Calculated properties

crystal & symmetry & theory & remark & relative energy vs. Pmn21 ordering [meV per atom] \\
\hline
Sn2SSe & Cm & DFT (PBE) & doubtful: it includes the strain energy of another functional's geometry & 0.156 \\
monoclinic ordered WS$_{0.5}$Se$_{1.5}$ & P2$_1$/m & rev-vdW-DF2 & - & -0.106 \\